{"compound": "decomposition of surface-bound HCHO to surface-bound HCO and hydrogen adatom on Mo(321)", "method": "r2SCAN+rVV10//rev-vdW-DF2", "remark": "not checked against measurements", "reaction energy with each species adsorbed separately [eV]": -0.45}
{"compound": "elementary step SiHI2* + * → SiI2* + H* on Mo3Si(110) with Si termination", "method": "RPBE//rev-vdW-DF2", "remark": "not checked against measurements", "reaction energy with each species adsorbed separately [eV]": 0.33}
{"compound": "Si36N22C28H54 model of a-SiCN:H at 39 at% H", "system": "reaction Si-H + H2O → Si-OH + H2 of one molecule with one Si-H bond, at one 1.5 Å bond picked for a low transition state, with the attacked Si bonded to 1 H, 1 N and 2 C, and the leaving H to 1 Si", "method": "r2SCAN on r2SCAN+rVV10 geometries", "remark": "the same calculation in r2SCAN+rVV10 missed its lab check on reaction energies; the glass is a bond-switching model", "energy of reaction (referenced to the free gas and pristine glass, with the byproduct desorbed to the gas phase, negative when favorable) [eV]": -1.06}
{"compound": "Re(0001) with 5.7 Cl per nm² on its terrace", "system": "etch step *ReCl3 + *Cl → ReCl4(g) (the Re is an adatom, and takes Cl from the terrace), 1.05 nm² cell", "method": "RPBE//r2SCAN+rVV10", "remark": "not checked against measurements", "energy of reaction to the adsorbed products, desorption energy not included [eV]": 0.02, "reaction energy to the most stable adsorbed product state found [eV]": -0.23}
{"compound": "surface reaction Ta(CH3OH)(CH3O)N* → Ta(CH3O)N* + CH3OH* on the N termination of ε-phase TaN(10-11)", "method": "optB88-vdW//rev-vdW-DF2", "remark": "this method puts whole depositions too far uphill", "reaction energy with each species adsorbed separately [eV]": -0.02}
{"compound": "CoH(PF3)4(ads) → CoH(PF3)3(ads) + PF3(ads) on CoSi2(111) with Si termination", "method": "optB88-vdW//rev-vdW-DF2", "remark": "this method puts whole depositions too far uphill", "reaction energy with each species adsorbed separately [eV]": -1.24}
{"compound": "the reaction SiHCl* → SiH* + Cl* on Si-terminated tetragonal WSi2(112)", "method": "RPBE//rev-vdW-DF2", "remark": "not checked against measurements", "reaction energy with each species adsorbed separately [eV]": -0.35}
{"compound": "AlN(0001) with 75% of the surface Al atoms bearing NH2 and 25% bearing NH3", "system": "reaction N-H* + Mo(MeCp)(CO)2(NO) → N-Mo(CO)2(NO)* + MeCpH (Mo(MeCp)(CO)2(NO) = dicarbonyl(methylcyclopentadienyl)(nitrosyl)molybdenum), 1.00 nm² cell", "method": "optB88-vdW//r2SCAN+rVV10", "remark": "not checked against measurements; the gaseous product is hardly bound there; the polar slab has an unscreened field", "energy of the adsorbed products relative to the separated reactants [eV]": 1.82}
{"compound": "reaction Ni(iPr-amd)2* → Ni(CH3CH(CH3)NC(CH3)NC(CH3)CH3)(iPr-amd)* + H* on Ni-terminated δ-Ni2Si(100) (axes b < a < c)", "system": "iPr-amd: N,N'-diisopropylacetamidinate", "method": "rev-vdW-DF2", "remark": "this method puts whole depositions too far uphill", "reaction energy with each species adsorbed separately [eV]": -0.75}
{"compound": "decomposition of chemisorbed or physisorbed Ti(NH3)I2 to surface-bound Ti(NH3)I and I on N/Ti-terminated TiN(100)", "method": "RPBE//rev-vdW-DF2", "remark": "this method puts whole depositions too far uphill", "reaction energy with each species adsorbed separately [eV]": 0.73}
{"compound": "the reaction Ni(Cp)* → Ni(cyclo[CCHCHCHCH])* + H* on Ni/Si-terminated NiSi(010) (axes b < a < c)", "method": "optB88-vdW//rev-vdW-DF2", "remark": "this method puts whole depositions too far uphill", "reaction energy with each species adsorbed separately [eV]": 0.13}
{"compound": "CNC* dissociation into CN* and C* on Co(0001)", "method": "RPBE//rev-vdW-DF2", "remark": "not checked against measurements", "reaction energy with each species adsorbed separately [eV]": -0.54}
{"compound": "bare W(110)", "system": "reaction Hacac → C5H7O2* + H* (by C-H scission; Hacac = acetylacetone (enol)), 1.13 nm² cell", "method": "r2SCAN+rVV10", "remark": "not checked against measurements", "reaction energy before product desorption, relative to the separated reactants, with the surface annealed [eV]": -3.79}
{"compound": "the reaction CH3OH* → CH3O* + H* on Si-terminated Mo5Si3(110)", "method": "r2SCAN+rVV10//rev-vdW-DF2", "remark": "not checked against measurements", "reaction energy with each species adsorbed separately [eV]": -1.17}
{"compound": "otherwise H-covered silicon(001)-2×1, strained by −1.5% in-plane", "system": "reaction Cl* + H* → HCl(g) (recombinative desorption) with one atom from each of two neighbouring top atoms that aren't dimerised (SiH-Cl and SiH-H), 2.29 nm² cell", "method": "HSE06-D3(BJ)//r2SCAN+rVV10", "remark": "not checked against measurements", "reaction energy including product desorption [eV]": 0.89, "E_rxn, adsorbed final state, no desorption [eV]": 0.73, "energy of desorption of the gaseous product [eV]": 0.17}
{"compound": "β-Si3N4(0001), surface coverage 6.0 NH2 nm⁻² and 6.0 NH nm⁻²", "system": "reaction N-H* + ZrCl4 → N-ZrCl3* + HCl (first ligand exchange), 1.50 nm² cell", "method": "RPBE//r2SCAN+rVV10", "remark": "not checked against measurements", "energy of the separated products relative to the separated reactants [eV]": 0.83, "best-site reaction energy including product desorption, from separated reactants to separated products (best of the sites found) [eV]": 0.57, "pre-desorption reaction energy, from separated reactants to adsorbed products [eV]": 0.87, "energy of desorption of the gaseous product [eV]": -0.04}
{"compound": "otherwise H-terminated Si(001)-(2×1) with one C atom as the dimer partner of the first atom", "system": "reaction Cl* + H* → HCl(g) (recombinative desorption) at neighbouring atoms of two dimers in one row (Si-Cl and Si-H), 2.36 nm² cell", "method": "rev-vdW-DF2//r2SCAN+rVV10", "remark": "not checked against measurements; a state with two lone dangling bonds may have a lower, spin-polarized form", "reaction energy including product desorption [eV]": 3.23, "E_rxn, adsorbed final state, no desorption [eV]": 2.87, "energy of desorption of the gaseous product [eV]": 0.36}
{"compound": "the reaction Al(CH3)3* → Al(CH3)2* + CH3* on Rh(111)", "method": "rev-vdW-DF2", "remark": "this method puts whole depositions too far uphill", "reaction energy with each species adsorbed separately [eV]": -0.24}
{"compound": "the reaction cyclo[CH(SiCl)CHCHCHCH]* → cyclo[CH(Si)CHCHCHCH]* + Cl* on Si-terminated C54-TiSi2(111)", "method": "RPBE//rev-vdW-DF2", "remark": "not checked against measurements", "reaction energy with each species adsorbed separately [eV]": 0.36}
{"compound": "amorphous HfO2 film surface with an areal OH density of 6.7/nm²", "system": "reaction O-H* + BuCHCH2 → O-(BuCHCH2·H)* (BuCHCH2 = 1-hexene), 1.19 nm² cell", "method": "ωB97M-V//r2SCAN+rVV10", "remark": "not checked against measurements; includes a surface proton's move; one patch of a glass that a learned potential made", "reaction energy before product desorption, relative to the separated reactants, with the surface annealed [eV]": -0.61}
{"compound": "amorphous-phase Al2O3", "system": "reaction Al-O + H2S → Al-SH + H-O of one molecule with one Al-O bond, at one 1.82 Å bond picked as typical, with the attacked Al bonded to 5 O, and the leaving O to 3 Al at angles of 118° and 132° to the bond", "method": "r2SCAN+rVV10", "remark": "this method missed its lab check on reaction energies; a learned potential made the glass; other bonds change too; the search is unsure in glasses with a metal; the attacked bond doesn't fully break; includes a lasting rearrangement of the glass", "overall reaction energy from the free gas molecule and guest-free glass to the product (negative if downhill) [eV]": 2.98}
{"compound": "cyclo[CH(SiCl)CHCHCHCH]* → C5H5* + SiCl* on the Si-terminated IrSi(011) surface (b < a < c)", "method": "r2SCAN+rVV10//rev-vdW-DF2", "remark": "not checked against measurements", "reaction energy with each species adsorbed separately [eV]": 0.49}
{"compound": "dissociation step *BH2OH → *BH2 + *OH on the (0001) facet of Ru", "method": "optB88-vdW//rev-vdW-DF2", "remark": "not checked against measurements", "reaction energy with each species adsorbed separately [eV]": 0.73}
{"compound": "amorphous-phase Y2Si2O7", "system": "reaction Si-O + H2O → Si-OH + H-O of one molecule with one Si-O bond, at one 1.7 Å bond picked for a low product, with the attacked Si bonded to 4 O, and the leaving O to 2 Si and 1 Y at angles of 128° and 139° to the bond", "method": "r2SCAN+rVV10", "remark": "this method missed its lab check on reaction energies; a learned potential made the glass; other bonds change too; the search is unsure in glasses with a metal", "overall reaction energy from the free gas molecule and guest-free glass to the product (negative if downhill) [eV]": -1.07}
{"compound": "a-Si2N2O surface with 1.7 NH2 nm⁻², 3.4 OH nm⁻² and 3.4 NH nm⁻²", "system": "reaction O-H* + SiMe3(NMe2) → O-SiMe3* + HNMe2 (SiMe3(NMe2) = (dimethylamino)trimethylsilane), 1.18 nm² cell", "method": "ωB97M-V//r2SCAN+rVV10 with a CCSD(T) cluster correction", "remark": "not checked against measurements; its edge-sharing tetrahedra may be unusually reactive; one patch of a glass that a learned potential made; the slab has a lower form", "energy of the adsorbed products relative to the separated reactants [eV]": -1.36, "reaction energy between isolated reactants and isolated products [eV]": -0.99, "energy required to desorb the gaseous product [eV]": 0.38}
{"compound": "surface reaction Ir(CH3)(CO)3(ads) + H(ads) → Ir(CO)3(ads) + CH4(ads) on Al/Ir-terminated IrAl(110)", "method": "RPBE//rev-vdW-DF2", "remark": "this method puts whole depositions too far uphill", "reaction energy with each species adsorbed separately [eV]": -0.41}
{"compound": "conversion of adsorbed OCHNCHO and adsorbed oxygen into adsorbed OCHNCO and adsorbed OH on Cu(111)", "method": "rev-vdW-DF2", "remark": "not checked against measurements", "reaction energy with each species adsorbed separately [eV]": 0.37}
{"compound": "the reaction SiCl3N(C(CH3)(NCH(CH3)2))(CH(CH3)2)* → SiCl2N(C(CH3)(NCH(CH3)2))(CH(CH3)2)* + Cl* on Co/Si-terminated CoSi(100)", "method": "r2SCAN+rVV10//rev-vdW-DF2", "remark": "not checked against measurements; a lower, chelated state may have been missed; the slab's lower magnetic state isn't used", "reaction energy with each species adsorbed separately [eV]": -1.83}
{"compound": "amorphous SiOₓ with x = 1.75 (modelled as Si40O70)", "system": "reaction Si-O + HF → Si-F + H-O of one molecule with one Si-O bond, mean over 3 typical bonds", "method": "r2SCAN+rVV10", "remark": "this method missed its lab check on reaction energies; the glass is a bond-switching model; at some sites the attacked bond doesn't fully break", "overall reaction energy from the free gas molecule and guest-free glass to the product (negative if downhill) [eV]": 0.48}
{"compound": "CHCHCHCC(ads) → CHCHCH(ads) + C2(ads) on RuAl(100) with Al termination", "method": "rev-vdW-DF2", "remark": "not checked against measurements", "reaction energy with each species adsorbed separately [eV]": 0.32}
{"compound": "amorphous SiBCN with 8 at.% H (Si28B24N54C8H10 model)", "system": "reaction B-C + NH3 → B-NH2 + H-C of one molecule with one B-C bond, at one 1.57 Å bond picked as typical, with the attacked B bonded to 2 N and 1 C, and the leaving C to 2 B and 2 Si at angles of 108°, 113° and 114° to the bond", "method": "PBE0-D3(BJ) on r2SCAN+rVV10 geometries", "remark": "the same calculation in r2SCAN+rVV10 missed its lab check on reaction energies; the glass is a bond-switching model; this glass's gap and easiest reactions may be those of defects", "overall reaction energy from the free gas molecule and guest-free glass to the product (negative if downhill) [eV]": -0.09}
{"compound": "*CH3CHCH2 → *CH3CHCH + *H on theta-CuAl2(001) (Al-terminated)", "method": "rev-vdW-DF2", "remark": "not checked against measurements", "reaction energy with each species adsorbed separately [eV]": 0.06}